DFT results

TlSc2 [P6_3/mmc]; SCAN; density of states within about 0.2 eV of the Fermi level 1.307 states/eV per atom